Calculated properties

Calculations on gallium-site manganese adjacent to a missing nitrogen atom in wurtzite GaN (charge -1, spin 2, about C1 symmetry, nucleus: Mn with 3 N at 2.10 to 2.14 Å, part of the defect and with the most spin) with PBEsol on HSE06 geometries (remark: not checked against measurements; may be spin-contaminated) yield a ⁵⁵Mn quadrupole coupling constant CQ of -37.7 MHz.
Calculations on the reaction CpH* → cyclo[CCH2CHCHCH]* + H* on Hf/N-terminated HfN(100) with optB88-vdW//rev-vdW-DF2 (remark: the same calculation in rev-vdW-DF2 missed its lab check) yield an activation energy from the adsorbed reactant of 1.71 eV and an ETS − E(gas-phase reactant) of -0.22 eV.
Calculations on Rh in solid solution in Ru in P6₃/mmc with r2SCAN (remark: this method missed its lab check on differences between solutes) yield an equilibrium Ea for diffusion via vacancies, from the ground-state site of 5.04 eV.
With r2SCAN+rVV10, we obtain for the etch step (*O)3Si(OCH3) + HF(g) → (*O)2SiF(OCH3) + *OH (HF breaking the Si-O back bond) on α-cristobalite SiO₂(101) with 4.9 OCH₃ per nm² (1.63 nm² cell) (remark: charges from the smooth valence density) a sum of the Bader charges of the atoms from the gas phase at the TS of -0.12 e.